Task: estimate the r2SCAN+rVV10 result for NO on clean Pt(111) (not dissociated, surface concentration 0.94E14 cm-2) (remark: the program warned about an electronic state).
Answer: shortest bond from adsorbate N to surface Pt 2.05 Å and largest change in N-O bond length on adsorption 0.050 Å